At the HISS level, interstitial H near the pseudomorphic Al0.25Ga0.75N/GaN(0001) interface (0.1 Å into the Al0.25Ga0.75N from interface 2, the N face, (000-1), of GaN against Al0.25Ga0.75N, bonded to 1 Ga + 1 N at charge +1, bonded to 1 Al + 2 Ga at charge -1) (remark: one site in one model; shallow levels aren't counted) shows a q(E_F = E_VBM), GaN of 1 e and a stable charge state for the Fermi level at the GaN conduction band minimum of -1 e.

At the HISS level, an O vacancy with added H near the interface of SiO2 on the polar faces of GaN (0.7 Å into the amorphous SiO2 from interface 1, the Ga face, (0001), of GaN against SiO2) (remark: one site in one model; shallow levels aren't counted; the passivant doesn't stay bonded at the defect; includes a wider rearrangement of the stack) shows a q(E_F = E_VBM), GaN of 3 e and a stable charge state for the Fermi level at the GaN conduction band minimum of -1 e.

At the HISS level, interstitial H near the interface of Si3N4 on the polar faces of GaN (2.5 Å deep in a-Si3N4 from interface 2 with the (000-1) N face of GaN, coordination 1 N (q = +1), 1 Si (q = -1)) (remark: one site in one model; shallow levels aren't counted; its depth differs with its charge) shows a q(E_F = E_VBM), GaN of 1 e and a stable charge state for the Fermi level at the GaN conduction band minimum of -1 e.

At the HISS level, an N dangling bond (backed by three Ga) with added F near the interface of Al2O3 on GaN(0001) (depth 1.3 Å in the GaN, N-polar (000-1) face against Al2O3, interface 2) (remark: one site in one model; shallow levels aren't counted; a lower structure may be missing; the passivant doesn't stay bonded at the defect; the defect moves or rebonds away from this site) shows a q(E_F = E_VBM), GaN of 0.00 e and a stable charge state for the Fermi level at the GaN conduction band minimum of -2 e.